Computed values

Formula & Symmetry & Theory & Theoretical direct band gap [eV] & Theoretical electronic band gap E$_g$ with SOC included [eV] & Density [g/cc] & Energy relative to the most stable decomposition products [meV/atom] \\
\hline
Bi$_4$Au$_2$O$_9$ & P$\bar{4}$2$_1$c & DFT-HSE06 & 2.71 & 2.27 & 9.67 & -6 \\